DFT results

formula, space group, case, method, remark, result
Ga3Se2S, -, two-dimensional crystal, PET-OMat-S (machine-learned potential), -, ΔE_f -0.61 eV per atom
orthorhombic PtNiSi2, Pmn2_1, "(1 0 0) facet, slab thickness = 7.0 Å", PBEsol, doubtful: it includes the strain energy of another functional's geometry, γ_surf 1.98 J m⁻²
monoclinic Al2GaB3P6, Cm, -, PET-MAD-S 1.6+D3(BJ) (machine-learned potential), -, bulk modulus B 103 GPa
Bi2OS2, P4/nmm, "sheet, 2 layers", optB86b-vdW, -, ionization potential (IP) 5.19 eV